[HSE12s] ZnN₆ (space group P2₁/c), biaxial ε_∥ = +0.5%, (100) plane: calculated E_gap = 5.09 eV
[GGA-PBEsol] HfNbInC (space group P3̄m1): atomic volume = 16.3 Å3/atom
[GGA-PBEsol] Ag₃TeO₄F (space group P4̄3m): atomic volume = 15.3 Å3/atom
[HSE06] CsRb₂MnO₄ (space group I4̄): frequency of the lowest Γ-point optical mode (negative values denote imaginary frequencies) = 11.24 1/cm
[r²SCAN] ordered GaAs₀.₂Sb₀.₈ (space group R3m): unit-cell parameter a = 4.277 angstrom, cell length c = 52.32 angstrom, density = 5.473 g/cc, average nearest-neighbour interatomic distance = 2.592 angstrom
[PET-MAD-S 1.6 (machine-learned potential)] Sc₃HfZr₂Ni₆ (space group C2/m), biaxial ε_∥ = +2%, (001) plane: strain energy E_s = 5.746 meV atom⁻¹, mean in-plane stress σ_∥ (positive = tensile) = 2.065 GPa
[HSE06] NbNiB₄ (space group Cmmm), cell parameters taken from ZrNiB₄: calculated E_gap = 0.00 eV
[HSE06] Ga₂S₂Te (space group I4₁md), biaxial ε_∥ = +0.75%, (110) plane: calculated E_gap = 3.04 eV
[SevenNet-0 (machine-learned potential)] BaSrAs2 (space group P-6m2): elastic stiffness constant C44 = 17.72 GPa, Poisson's ratio (Hill) = 0.305, polycrystalline longitudinal sound velocity = 3.742 km/s, v_t (polycrystal) = 1.982 km/s, elastic Debye temperature θ_D = 203.6 K
[r²SCAN] BeZnSe2 (space group Pmc21): density = 4.859 g/cc, average nearest-neighbour interatomic distance = 2.292 angstrom, unit-cell parameter a = 3.803 angstrom, lattice parameter b = 6.639 angstrom, cell length c = 6.290 angstrom, mean separation ⟨d⟩ between selenium and its 4 closest neighbors = 2.348 angstrom
[r²SCAN] B2 nickel monoaluminide (space group Pm3̄m), +6.75% shear, axes [001] and [110] (remark: without LO-TO splitting): highest phonon wavenumber at q = 0 (without LO–TO splitting) = 358 1/cm
[r²SCAN] BaLa₃Pd (space group Pm3̄m): formation energy from the elements = -0.17 eV/atom
[r²SCAN] ZrNi2Si2 (space group I4/mmm), +0.75% uniaxial strain along [001]: intrinsic resistivity at 300 K = 12.5 μΩ cm
[MACE-MPA-0 (machine-learned potential)] InGaAlP₃ (space group Cc): frequency of the lowest Γ-point optical mode (negative values denote imaginary frequencies) = 73.13 1/cm
[GGA-PBEsol] ordered Hg₀.₅Zn₀.₅Se (space group R3m): frequency of the lowest Γ-point optical mode (negative values denote imaginary frequencies) = 19.54 1/cm
[AM05] SrAg₂SiSSe₃ (space group P1): m_e* = 0.21 m₀
[r²SCAN+D3(BJ)] InAlTeS₂ (space group Cm) (remark: doubtful: two programs disagree under rVV10): hole effective mass (harmonic mean over directions) = 2.711 m₀
[PET-OMat-S (machine-learned potential)] Y2IrSi (space group Amm2): formation energy from the elements = -0.88 eV/atom
[r²SCAN] Pd₅Zn (space group P6̄2m): unit-cell parameter a = 4.751 angstrom, cell length c = 4.511 angstrom, density = 11.25 g/cc, average nearest-neighbour interatomic distance = 2.727 angstrom
[r²SCAN] SrCd₃O₄ (space group Pm3̄m), cell parameters taken from Cd₃HgO₄: frequency of the lowest Γ-point optical mode (negative values denote imaginary frequencies) = 99.03 1/cm
[r²SCAN] AuNi3 (space group Pm-3m): frequency of the lowest Γ-point optical mode (negative values denote imaginary frequencies) = 122.3 1/cm
[r²SCAN] WSi (space group P4/nmm), -1% uniaxial strain along [100]: calculated E_gap = 0.00 eV
[optB88-vdW] HfW₂N₃ (space group R32): density of states within about 0.4 eV of the Fermi energy = 0.363 states/eV per atom
[HSE06] In₃Al₃Sb₂As₄ (space group P3m1), biaxial ε_∥ = -1%, (112̄0) plane: unit-cell parameter a = 4.259 angstrom, cell length c = 20.76 angstrom, density = 4.892 g/cc, average nearest-neighbour interatomic distance = 2.554 angstrom, minimum first-shell distance around Al = 2.439 angstrom, largest Al–ligand distance in the first coordination shell = 2.648 angstrom
[r²SCAN+D3(BJ)-ATM] Li₃SbTe₄ (space group I4̄2m): calculated min. direct gap = 1.157 eV
[r²SCAN] ordered InP₀.₇₅Sb₀.₂₅ (space group Pmm2): atomic volume = 27.9 Å3/atom
[GGA-PBEsol] CdMg₂S₂Se (space group R3m): calculated min. direct gap = 1.540 eV
[GGA-PBEsol] CsKFeGeTe₄ (space group I222): formation energy from the elements = -0.40 eV/atom
[HSE06] AlB₃NAs₃ (space group Pm): calculated E_gap = 0.00 eV
[PET-MAD-S 1.6 (machine-learned potential)] A15 V₃Au, biaxial ε_∥ = -0.8%, (110) plane (remark: without LO-TO splitting): highest phonon wavenumber at q = 0 (without LO–TO splitting) = 257 1/cm
[r²SCAN] In₄AlN₄As (space group Imm2): density = 6.156 g/cc, average nearest-neighbour interatomic distance = 2.150 angstrom, unit-cell parameter a = 3.512 angstrom, lattice parameter b = 3.671 angstrom, cell length c = 25.83 angstrom, average of the 4 shortest interatomic distances from the N site = 2.155 angstrom
[r²SCAN] SrAu (space group R-3m): frequency of the lowest Γ-point optical mode (negative values denote imaginary frequencies) = 35.46 1/cm